{"compound": "gas-phase oxidative-addition pathway from IrCl(CO)₃ + H₂O to IrH(OH)Cl(CO)₃", "method": "PW6B95-D3(BJ)//ωB97X-D3(BJ)", "remark": "the same calculation in ωB97M-V missed its lab check on activation energies", "activation enthalpy at 298 K (from separated reactants, singlet path) [kJ/mol]": 190.9}
{"compound": "gas-phase reaction SiF3(OEt) → SiHF3 + MeCHO", "method": "ωB97M-V//PBE0-D3(BJ)", "remark": "not checked against measurements", "activation enthalpy at 298 K (one step) [kJ/mol]": 303.5, "Gibbs energy of activation at 298 K and 1 bar (one step) [kJ/mol]": 305, "Gibbs energy of activation at 500 K and 1 bar (one step) [kJ/mol]": 306, "Gibbs energy of activation at 700 K and 1 bar (one step) [kJ/mol]": 306}
{"compound": "gas-phase reaction InH2(iBu) → InH + isobutane", "method": "PBE0-D3(BJ)", "remark": "not checked against measurements", "activation enthalpy at 298 K (one step) [kJ/mol]": 202.8, "activation entropy at 298 K and 1 bar (one step) [J/(mol K)]": -2}
{"compound": "metathesis reaction SiCl(CH₃)₃ + BH₃ → SiH(CH₃)₃ + BH₂Cl in the gas phase", "method": "PBE0-D3(BJ)//ωB97X-D3(BJ)", "remark": "not checked against measurements", "activation enthalpy at 298 K (from separated reactants, singlet path) [kJ/mol]": 31.7}
{"compound": "gas-phase reaction PH2F → PH + HF", "method": "CCSD(T)//PBE0-D3(BJ)", "remark": "not checked against measurements; the products need a change of spin", "activation enthalpy at 298 K (one step) [kJ/mol]": 309.8}
{"compound": "the gas-phase reaction InCl2(NEtMe) → InHCl2 + MeN=CHMe", "method": "ωB97M-V//PBE0-D3(BJ)", "remark": "not checked against measurements", "activation enthalpy at 298 K (one step) [kJ/mol]": 146.2, "Gibbs energy of activation at 298 K and 1 bar (one step) [kJ/mol]": 149, "Gibbs energy of activation at 500 K and 1 bar (one step) [kJ/mol]": 149, "Gibbs energy of activation at 700 K and 1 bar (one step) [kJ/mol]": 149}
{"compound": "bimolecular abstraction CuCl + SiCl₃ → Cu + SiCl₄ in the gas phase", "method": "ωB97M-V//ωB97X-D3(BJ)", "remark": "this method missed its lab check on activation energies", "activation enthalpy at 298 K (from separated reactants, doublet path) [kJ/mol]": -60.0}
{"compound": "gas-phase reaction CoCp(CO)2 + SiH(NH2)3 → CoH(CO)2 + Si(NH2)3(cyclo[CHCHCHCHCH])", "system": "second reactant: a molecular model of a hydride on nitride; surface modeled: silicon nitride", "method": "ωB97M-V//ωB97X-D3(BJ)", "remark": "not checked against measurements; the saddle lies below the separated products; another of the model's groups binds in the highest saddle, which may lie too low; part of the path wasn't followed, so the barrier may be higher", "activation enthalpy at 298 K (from separated reactants, singlet path) [kJ/mol]": 168.4}
{"compound": "the gas-phase reaction CoCp(CO)2 + Si(OH)(NH2)3 → Co(OSi(NH2)3)(CO)2 + CpH", "system": "second reactant: a molecular model of a silanol on nitride; surface modeled: silicon nitride", "method": "ωB97M-V//ωB97X-D3(BJ)", "remark": "not checked against measurements; another of the model's groups binds in the highest saddle, which may lie too low", "activation enthalpy at 298 K (from separated reactants, triplet path) [kJ/mol]": 75.5}
{"compound": "the gas-phase reaction GeH3(NEtMe) → GeH4 + MeN=CHMe", "method": "PBE0-D3(BJ)", "remark": "not checked against measurements", "activation enthalpy at 298 K (one step) [kJ/mol]": 295.9, "activation entropy at 298 K and 1 bar (one step) [J/(mol K)]": 2}
{"compound": "gas-phase reaction Si(iPr)4 → SiH(iPr)3 + propene", "method": "PBE0-D3(BJ)", "remark": "not checked against measurements", "activation enthalpy at 298 K (one step) [kJ/mol]": 351.4, "activation entropy at 298 K and 1 bar (one step) [J/(mol K)]": 2}
{"compound": "the gas-phase oxidative addition W(CO)5 + HCl → WHCl(CO)5", "method": "PBE0-D3(BJ)//ωB97X-D3(BJ)", "remark": "the same calculation in ωB97M-V missed its lab check on activation energies", "activation enthalpy at 298 K (from separated reactants, singlet path) [kJ/mol]": -27.0}
{"compound": "the gas-phase abstraction SiH2I2 + H → SiHI2 + H2", "method": "PW6B95-D3(BJ)//ωB97X-D3(BJ)", "remark": "the same calculation in ωB97M-V missed its lab check on activation energies", "activation enthalpy at 298 K (from separated reactants, doublet path) [kJ/mol]": 0.7}
{"compound": "gas-phase abstraction Ir(EtCp)(chd) + H → Ir(cyclo[C(CHCH3)CHCHCHCH])(chd) + H2", "system": "chd: 1,3-cyclohexadiene", "method": "PW6B95-D3(BJ)//ωB97X-D3(BJ)", "remark": "the same calculation in ωB97M-V missed its lab check on activation energies", "activation enthalpy at 298 K (from separated reactants, doublet path) [kJ/mol]": 13.1}
{"compound": "metathesis reaction WOF₄ + SiH₂Cl₂ → WOClF₃ + SiH₂ClF in the gas phase", "method": "PBE0-D3(BJ)//ωB97X-D3(BJ)", "remark": "not checked against measurements; part of the path wasn't followed, so the barrier may be higher", "activation enthalpy at 298 K (from separated reactants, singlet path) [kJ/mol]": 50.9}
{"compound": "gas-phase protolysis Rh(cod)Cp + HCl → Rh(cod)Cl + CpH", "system": "cod: 1,5-cyclooctadiene", "method": "PW6B95-D3(BJ)//ωB97X-D3(BJ)", "remark": "the same calculation in ωB97M-V missed its lab check on activation energies", "activation enthalpy at 298 K (from separated reactants, singlet path) [kJ/mol]": 75.5}